Computed values

## wurtzite GaN (P6₃mc, No. 186), Sn at an interstitial site (Snᵢ), in the energetically most favorable arrangement on its migration route
r²SCAN results
remark: a rival form or path lies close; not checked against measurements
trace of the relaxation volume tensor for q = +2, E_F at the VBM: 27.2 Å^3
V_rel (q = +2, E_F = CBM): 38.6 Å^3

## Al (Fm3̄m, No. 225), substitutional Te solute on the Al site at a coherent (111) twin boundary
r2SCAN (VASP) results
defect relaxation volume away from the fault, in the bulk-like region: 14.0 Å^3

## ZrSi₂ (Cmcm, No. 63), interstitial H diffusion, at the highest-energy saddle point for 3D diffusion, H coordinated by 2 Si and 2 Zr
r²SCAN results
remark: rough, from a coarse k-mesh
relaxation volume: 3.7 Å^3

## m-HfO₂, H–W defect pair (Hᵢ–W_Hf), lowest-energy configuration for each charge state
HSE06 results
remark: not checked against measurements
trace of the relaxation volume tensor for q = -1, E_F at the VBM: 2.5 Å^3
V_rel (q = -1, E_F = CBM): 2.4 Å^3

## 4H-SiC (P63mc), P on C's site next to interstitial N, in its lowest form at each charge
DD-r2SCAN results
remark: the pair may not be bound; not checked against measurements
trace of the relaxation volume tensor for q = +2, E_F at the VBM: 18.2 Å^3
V_rel (q = +2, E_F = CBM): 19.1 Å^3
linear strain dependence of the formation energy under in-plane biaxial tension on (001), defect charge +2, Fermi level pinned at the valence band edge: -755 meV/%
lowest slope of formation energy vs. tensile strain among defect orientations, uniaxial stress along [100], charge +2, Fermi level at the valence band maximum: -360 meV/%
formation energy change per unit tensile strain under [100] uniaxial stress, highest value over orientations, q = +2, E_F at the valence band maximum: -197 meV/%

## HfZrO4 (Pc), F on O's site next to a vacancy of Zr, an ordered alloy, in its lowest form at each charge
DD-r2SCAN results
remark: not checked against measurements
trace of the relaxation volume tensor for q = -3, E_F at the VBM: 6.9 Å^3
V_rel (q = -3, E_F = CBM): 0.4 Å^3
linear strain dependence of the formation energy under in-plane biaxial tension on (001), defect charge -3, Fermi level pinned at the valence band edge: -59 meV/%
strain derivative of the defect formation energy under uniaxial tension along [100], charge state -3, Fermi level at the VBM: 36 meV/%

## diamond (C), substitutional S impurity (S_C), lowest-energy configuration for each charge state
HSE06 results
trace of the relaxation volume tensor for q = +1, E_F at the VBM: 7.9 Å^3
V_rel (q = +1, E_F = CBM): 8.8 Å^3
linear strain dependence of the formation energy under in-plane biaxial tension on (001), defect charge +1, Fermi level pinned at the valence band edge: -410 meV/%
lowest slope of formation energy vs. tensile strain among defect orientations, uniaxial stress along [110], charge +1, Fermi level at the valence band maximum: -231 meV/%
formation energy change per unit tensile strain under [110] uniaxial stress, highest value over orientations, q = +1, E_F at the valence band maximum: -175 meV/%

## wurtzite AlN, Ca at an interstitial site (Caᵢ), in the energetically most favorable arrangement on its migration route
r²SCAN results
remark: not checked against measurements
trace of the relaxation volume tensor for q = +2, E_F at the VBM: 19.9 Å^3
V_rel (q = +2, E_F = CBM): 33.3 Å^3

## baddeleyite (ZrO₂), Pd replacing Zr (Pd_Zr), lowest-energy configuration for each charge state
DD-r2SCAN results
remark: not checked against measurements
trace of the relaxation volume tensor for q = -1, E_F at the VBM: 3.7 Å^3
V_rel (q = -1, E_F = CBM): 3.4 Å^3

## β-Ga2O3 (C2/m), C on O's site next to a vacancy of O, in the lowest form on its migration path
HSE06 results
remark: a rival form or path lies close; not checked against measurements
relaxation volume ΔV_rel of the 0 charge state: 10.4 Å^3

## CaF2-type NiSi₂, B replacing Si (B_Si)
PBEsol results
remark: not checked against measurements
relaxation volume: -8.3 Å^3
dE_f/dε for biaxial strain in the (001) plane, tension positive: 48 meV/%
dE_f/dε (uniaxial stress ∥ [100], tensile ε > 0): 14 meV/%

## body-centered cubic Nb, Co–vacancy pair (V_Nb–Co_Nb), in the energetically most favorable arrangement on its migration route
RPBE results
remark: the same calculation in PBEsol missed its lab check
relaxation volume: -16.3 Å^3